MACE-MPA-0 (machine-learned potential) run on LaIrCoSi₂ (I-4m2) finished: E_f = -0.89 eV per atom
PBEsol run on SnCd₃Se₄ (Cmmm) finished: volume = 23.2 Å³ per atom
optB86b-vdW run on CaLaY2Te4 (Imma), Imma order with 62% unlike pairs (remark: doubtful: it includes the strain energy of another functional's geometry) finished: ΔE vs. P2/m order = 19.07 meV atom⁻¹
HSE06 run on hafnium mononitride (HfN) (P6₃/mmc), -2.25% uniaxial strain along [0001], other dimensions held (remark: doubtful) finished: mean Fermi velocity ⟨vF⟩ = 8.400 10⁵ m/s
r²SCAN run on MnReB₈ (P2/m), on the lattice of MnFeB8 finished: net magnetization = 0.06 μB per atom
rVV10 run on Cu₄Si (I4/m) finished: near-Fermi-level density of states (DOS, window half-width ≈ 0.2 eV) = 0.256 states/eV per atom
rVV10 run on ReMo₃S₈ (Imm2) finished: E_f = -0.82 eV per atom
PBEsol run on beta-silver gallium oxide, -0.5% biaxial strain in the (100) plane finished: computed direct band gap = 0.315 eV [experimental value: unstrained AgGaO2 (β, cristobalite structure, Pna21): band gap 2.18 eV]